First-principles data

compound	symmetry	case	functional	remark	result
tetragonal SnSi<sub>3</sub>	P-4m2, #115	+3% uniaxial strain along [100]	SCAN	-	energy relative to the unstrained cell 8.750 meV/atom; uniaxial stress, positive in tension 3.940 GPa
AgSbS	Pnma	-	PET-OMat-S (machine-learned potential)	-	energy of formation -0.10 eV/atom
TiRh5	Cmmm	-2% uniaxial strain along [001]	PBEsol+DMFT	-	largest lasting moment of a d shell in the paramagnet 0.116 μB; largest instantaneous moment of a d shell 1.546 μB; mass enhancement of the quasiparticles 1.188
moncheite (platinum ditelluride)	-	+0.5% uniaxial strain along [11-20]	r2SCAN	-	density of states within about 0.2 eV of the Fermi level 0.379 states/eV per atom; mean Fermi velocity 5.092 10⁵ m/s; energy relative to the unstrained cell 0.232 meV/atom; uniaxial stress, positive in tension 0.534 GPa
orthorhombic TaAl	Cmmm, #65	-	PBEsol	-	density of states within about 0.2 eV of the Fermi level 0.362 states/eV per atom; mean Fermi velocity 5.789 10⁵ m/s; shear modulus (Hill average) 69.79 GPa; Young's modulus (Hill average) 183.7 GPa; Poisson's ratio (Hill average) 0.316; longitudinal speed of sound in a polycrystal 4.962 km/s
AlCu₂InOSe₃	P1	-	r2SCAN+D3(BJ)-ATM	-	energy of formation -0.81 eV/atom
Na2YBiSe4	P2/m	-	HSE06	-	lattice constant a 7.238 Å; lattice constant b 4.158 Å; lattice constant c 7.400 Å; density 5.200 g/cm³; mean distance to the nearest neighbour 2.928 Å; β of the conventional cell 108.9 °
La5Ag	P4/mmm	+3% biaxial strain in the (110) plane	HSE12s	without LO-TO splitting	top optical phonon 95 cm-1